First-principles data

We ran PBEsol+SOC on uranium antimonide (space group Pm-3m) and found that its magnetic moment is 1.28 μB/atom. When a sheet of SrPb2O2Cl2 (space group C2/m) (3 layers) is calculated with HISS, the valence band maximum below the vacuum level is 6.98 eV.